First-principles data

compound, case, method, smallest eigenvalue of the on-site force-constant matrix of Cr [eV/Å²], middle eigenvalue of the on-site force-constant matrix of Cr [eV/Å²], Cr self-force constant along the stiffest principal axis [eV/Å²]
4H-silicon carbide, "chromium incorporated on the carbon sublattice, 4H polytype, quasi-cubic (k) C site, neutral, 2 unpaired electrons, Cr relaxed off the site, like an interstitial beside a vacancy", DFT-r2SCAN, 12.2, 27.8, 28.0